Calculated properties

otherwise H-covered Si(110), reaction Ge2H5* + H* → GeH2* + GeH4(g) (elimination from an adsorbed fragment; the group's GeH3 leaves with the other site's H, and its Ge atom bonds to that site) at two bonded surface atoms (Si-Ge2H5 and Si-H), 1.25 nm² cell by r2SCAN+rVV10 → Δμz per cell (z outward, surface after the step minus surface before, any gaseous product removed) 0.07 e Å
α-cristobalite SiO2(101) slab with 4.9 single Si–OH groups per square nanometer of surface, reaction O-AlMeCl* + H2O → O-AlMe(OH)* + HCl (co-reactant's ligand exchange; following O-H* + AlMe2Cl → O-AlMeCl* + CH4; the grafted Al is bonded to one O and one OH of the surface), calculated in a cell of 1.63 square nanometers by r2SCAN+rVV10 → Δμz per cell (z outward, surface after the step minus surface before, any gaseous product removed) 0.35 e Å
hydroxylated α-Al2O3(0001), with 15.3 bridging OH per nm², reaction O-H* + In(acac)3 → O-In(acac)2* + Hacac (first ligand exchange), 1.37 nm² cell by r2SCAN+rVV10 (remark: crowded by its periodic images) → transition-state shift in the cell's outward dipole with respect to the surface before the reaction step 0.13 e Å, Hirshfeld atomic charge q of the H reaction center at the transition state 0.11 e, Hirshfeld atomic charge q of the In reaction center at the transition state 0.69 e
(2×1)-reconstructed Ge(100) surface with each dimer atom capped by a single H, etch step (*Ge)2(*GeH)Ge• + SF4(g) → (*Ge)2(*GeH)GeF + SF3(g) (the dangling bond taking F from SF4), computational cell spanning 1.28 nm² in the surface plane by r2SCAN+rVV10 (remark: a structure isn't fully relaxed) → Δμ per cell along the outward normal (final minus initial surface, any gaseous product removed) -0.20 e Å
β-Si3N4(0001) with 6.0 × 10¹⁴ F/cm² and 6.0 × 10¹⁴ NH/cm², etch step (*N)2(*NH)SiF + HF(g) → (*N)(*NH)SiF2 + *NH (HF breaking the Si-N back bond (to *N)), computational cell spanning 1.50 nm² in the surface plane by r2SCAN+rVV10 (remark: the product has a lower form) → change in surface-normal dipole per cell with products adsorbed vs. the pre-reaction surface (outward positive) 0.01 e Å
slab of AlN(10-10) with one NH2 adsorbed at each top-layer Al site and one H at each top-layer N site, etch step *Al + *NH2 + HCl(g) + H2O(g) → *Al-Cl + H2O(g) + NH3(g) (HCl turning NH2 into NH3, with H2O as the proton's relay), computational cell spanning 0.93 nm² in the surface plane by r2SCAN+rVV10 (remark: the saddle covers only a later part of the step) → difference in outward supercell dipole between the transition state and the starting surface (TS minus surface) -0.23 e Å